DFT results

| Compound | Symmetry | Case | Functional | Pd vacancy formation energy with RPA correction [eV] |
|---|---|---|---|---|
| NbPd2 | Immm | neutral Pd vacancy | r2SCAN with the RPA's correction | 2.71 |
| Ba-Pd-Cu compound BaPd3Cu2 | #191 | neutral v_Pd center | r2SCAN with the RPA's correction | 1.70 |
| Ba-Pd-Al compound BaPd3Al2 | #191 | neutral v_Pd center | r2SCAN with the RPA's correction | 2.13 |
| CsCl-type PdAl | - | neutral v_Pd center | r2SCAN with the RPA's correction | 1.66 |